First-principles data

compound, symmetry, case, functional, remark, result
a-In-Ga-O (cation ratio In:Ga = 1:2), -, "O atom (bonded to 1 In and 2 Ga; 2.99 Å from the defect) at an O vacancy holding one H (charge +1; as H on metal; the missing O was bonded to 1 In and 2 Ga; nearest metals Ga at 1.7 Å, In at 2.0 Å, Ga at 2.6 Å, Ga at 3.3 Å and In at 3.4 Å)", HSE06 on r2SCAN geometries, such values missed their lab check; a learned potential made the glass, quadrupole coupling C_Q of ¹⁷O 5.75 MHz
AuAl2, Fm-3m, "Ti on Au's site, rich limits set by the pure elements or spontaneous vacancies, ignoring other compounds", RPBE on r2SCAN geometries, not checked against measurements, "solution energy (Au-rich, Ti from bulk Ti) 3.28 eV; solution energy (Al-rich, Ti from bulk Ti) 2.03 eV"
O vacancy with 2 N in place of 2 O beside it near the interface of orthorhombic HfO2(100) on amorphous SiO2, -, "0.3 Å from interface 1, on the orthorhombic HfO2 side", HISS, one site in one model; a metastable level in HSE06; the defect moves or rebonds away from this site; includes a wider rearrangement of the stack; the same calculation in HSE06 missed its lab check, transition level above valence band of orthorhombic HfO2 (+2/+1) 2.29 eV; transition level above valence band of orthorhombic HfO2 (+1/0) 2.38 eV; transition level above valence band of orthorhombic HfO2 (0/-1) 6.67 eV; transition level above valence band of orthorhombic HfO2 (-1/-2) 5.51 eV
an extra O atom in amorphous Ru80P20, -, "mean over cells, no tunneling", r2SCAN + harmonic transition-state theory, "not checked against measurements; a most stable site has a host atom moved to another place, and a lower one may have been missed; for H in metallic glasses such barriers are mostly above the measured ones; a learned potential made the glass; may be off by several orders of magnitude", log10 of the diffusivity in m²/s (25 °C) -31.5; log10 of the diffusivity in m²/s (100 °C) -26.5; log10 of the diffusivity in m²/s (400 °C) -17.7
OsAl, Pm-3m, "V migration by the vacancy mechanism, on Al's site, paired with a vacancy of Al", r2SCAN, in the lowest pair an atom of Os has filled the Al vacancy and left its own site empty, Bader charge of V (in the lowest state) 1.32 e; magnetic moment of V (in the lowest state) 0 μB; relaxation volume (in the lowest state) -0.7 Å³; shortest V-Os distance (in the lowest state) 2.55 Å; shortest V-Al distance (in the lowest state) 2.98 Å
single In adatom on clean GaN(10-10), -, -, transition-state theory on PBEsol, "the same calculation in r2SCAN+rVV10 missed its lab check on barriers; the prefactor is assumed, and may be tenfold off", rate per path of hopping in the second easiest direction (25 °C) 0.10 s⁻¹; rate per path of hopping in the second easiest direction (100 °C) 74 s⁻¹; rate per path of hopping in the second easiest direction (250 °C) 150000 s⁻¹; rate per path of hopping in the second easiest direction (400 °C) 1.1e+07 s⁻¹
"interfacial Ag in the Rh(111)/Al2O3(0001) coincidence interface (alpha polymorph of Al2O3, Al-terminated)", -, "area per solute 0.75 nm², supercell with 3:1 surface cells, rotation angle 30°, in-plane strains in Al2O3 of -2.2% and -2.2%", RPBE, "not checked against measurements; an idealized interface, with no sites tried inside the Al2O3; the cell's two interfaces act on each other across the thin layer", segregation energy from a substitutional site in bulk Rh (negative if bound) (most stable site) -0.39 eV
a-Ga-Zn-O (cation ratio Ga:Zn = 1:2), -, "O atom (bonded to 1 Ga and 2 Zn; 3.75 Å from the defect) at an O vacancy holding one H (charge +1; as H on metal; the missing O was bonded to 1 Ga and 2 Zn; nearest metals Ga at 1.8 Å, Zn at 1.9 Å, Zn at 2.6 Å, Zn at 3.4 Å and Ga at 3.4 Å)", r2SCAN, such values missed their lab check; a learned potential made the glass, quadrupole coupling C_Q of ¹⁷O 4.86 MHz; field-gradient asymmetry η 0.39
non-crystalline In–Ga–Zn oxide with [In]:[Ga]:[Zn] = 10:1:1, -, "O atom (neighbours In at 2.14 Å (which has 5 O), In at 2.15 Å (5 O), In at 2.26 Å (6 O), In at 2.40 Å (5 O); 2.37 Å from the defect) at an O vacancy (charge +2; the missing O was bonded to 4 In; nearest metals In at 2.1 Å, In at 2.2 Å, In at 2.5 Å, In at 2.6 Å and Zn at 3.4 Å)", r2SCAN, "not checked against measurements; a learned potential made the glass; without the cell's charged background, about 0.2 eV higher per unit of positive charge; with the core hole its sign may differ", initial-state O 1s binding-energy shift (relative to its element's mean in the defect-free film) 0.41 eV; initial-state O 1s binding-energy shift (relative to the same atom without the defect) 0.55 eV
OH-terminated α-cristobalite SiO2(101) bearing 4.9 single Si–OH groups per square nanometer, -, "N atom (in C10H26MoN3O; bonded to H, C and Mo) of the adsorbed product of the step O-Mo(NtBu)2(NMe2)* + H2O → O-Mo(NtBu)(NHtBu)(NMe2)(OH)* (earlier: Mo(NtBu)2(NMe2)2 binds at O-H and loses NMe2 as HNMe2), surface coverage 0.61 nm⁻²", r2SCAN+rVV10, the product may have lower forms, bond length N-H 1.02 Å; bond length N-C 1.47 Å; bond length N-Mo 1.93 Å; height above the adsorbate-free surface's top heavy atom 2.7 Å
Ru, P63/mmc, "ordered alloy with Rh substituting for 1 of 16 Ru atoms, charge-neutral Ru15Rh cell with P-6m2 symmetry, under [0001] uniaxial tensile stress, remaining stresses zero", PBEsol, not checked against measurements; earlier instabilities weren't tested; the pure host has one before its peak, ideal tensile strength (first peak of the true stress) 43.6 GPa; engineering tensile strain at the peak stress 11.2 %; change in the ideal tensile strength from the pure host's -8.5 %
SiH4 adsorbed on I-precovered (5.2 nm⁻²) Si-terminated NbSi2(10-12), -, lateral cell area: 1.53 nm², rev-vdW-DF2, "the layer rearranges into a higher form than its reference, and a lower one may exist", shortest bond from adsorbate Si to surface Si 2.49 Å; shortest bond from adsorbate Si to surface Nb 2.60 Å; shortest bond from adsorbate H to surface Nb 1.89 Å; shortest bond from adsorbate H to surface Si 1.68 Å; longest Si-H bond length within the adsorbate 1.84 Å